Computed values

| formula | space group | system | method | remark | length of the most stretched Nb–C bond at 10.5% shear strain [angstrom] | length of the most stretched Nb–C bond at 14% shear strain [angstrom] | length of the most stretched Nb–C bond at 17.5% shear strain [angstrom] | length of the most stretched Nb–C bond at 21% shear strain [angstrom] | length of the most stretched Nb–C bond at 24.5% shear strain [angstrom] | length of the most stretched Nb–C bond at 28% shear strain [angstrom] |
|---|---|---|---|---|---|---|---|---|---|---|
| NbC | Fm-3m | in shear on (110) along [1-10], other stresses relaxed | r2SCAN | past the first instability in r2SCAN | 2.382 | 2.438 | 2.498 | 2.562 | 2.626 | 2.691 |